formula & space group & functional & formation energy [eV/atom] \\
\hline
Pd$_2$Pt$_5$Si$_3$ & Cmc2$_1$ & DFT (r2SCAN) & -0.65 \\